DFT results

BiAlO3 in P6_3/mmc, No. 194, constrained to the YAlO3 lattice by HSE06@PBE => calculated E_gap 2.40 eV
tetragonal PbTiO3 in P4mm, -1.5% uniaxial strain along [100] by GW (G₀W₀@PBEsol) => calculated E_gap 3.86 eV
4H-zinc sulphide in P6_3mc, No. 186, biaxially strained by -4.5% in the (0001) plane, cell otherwise fixed by HSE06@PBE => calculated E_gap 3.48 eV [observed: unstrained ZnS (4H, P63mc): band gap = 3.85 eV]
CoNbS4, sheet, +1.5% uniaxial strain along a shortest lattice vector by DFT (LDA) => calculated E_gap 0.00 eV